Computed values

Crystal  Symmetry  Case  Method  Remark  Result
Nb<sub>3</sub>Co<sub>3</sub>Ge<sub>2</sub>Si  P-62m, No. 189  -  DFT-PBEsol  -  electronic DOS in a window of about ±0.2 eV centered on the Fermi energy 0.804 states/eV per atom; spin polarisation in the vicinity of the Fermi level 1.10 %; highest spin moment of any atom 0.462 μ_B
Co<sub>2</sub>NiAl<sub>5</sub>  R-3m, No. 166  at 1.5 GPa  PBEsol+DMFT  -  largest persistent d-electron local moment in the paramagnet 0.627 μ_B; max. d-shell μ<sub>inst</sub> 1.518 μ_B; quasiparticle mass enhancement 1/Z 1.998
LiYbAu<sub>2</sub>P<sub>2</sub>  P-3m1, No. 164  -  DFT-r2SCAN  -  D<sub>calc</sub> 9.498 g/cc; nearest-neighbor distance averaged over all atoms 2.595 angstrom; unit cell dimension a 4.155 angstrom; cell length c 7.435 angstrom; average of the 7 shortest interatomic distances from the Au site 2.734 angstrom
Eu<sub>3</sub>TiPt<sub>4</sub>  P4/mmm, No. 123  -  DFT-HSE06  doubtful  electronic DOS in a window of about ±0.2 eV centered on the Fermi energy 0.434 states/eV per atom
MoPt<sub>2</sub>Se<sub>5</sub>Te  Cm, No. 8  -  DFT-HSE06  doubtful: it includes the strain energy of another functional's geometry  formation energy from the elements -0.37 eV atom⁻¹
BaGdS<sub>2</sub>  R-3m, No. 166  -  SCAN+rVV10  -  electronic DOS in a window of about ±0.2 eV centered on the Fermi energy 0.374 states/eV per atom; mean Fermi velocity ⟨v<sub>F</sub>⟩ 5.963 10⁵ m/s; spin polarisation in the vicinity of the Fermi level -2.85 %; highest spin moment of any atom 6.913 μ_B
Ni<sub>3</sub>Cu<sub>2</sub>  R-3m, No. 166  -  DFT-PBEsol  -  electronic DOS in a window of about ±0.2 eV centered on the Fermi energy 1.130 states/eV per atom; spin polarisation in the vicinity of the Fermi level -64.78 %; highest spin moment of any atom 0.646 μ_B
V<sub>5</sub>CrRu<sub>4</sub>  P4/mmm, No. 123  -  DFT-r2SCAN  -  bulk elastic modulus 267 GPa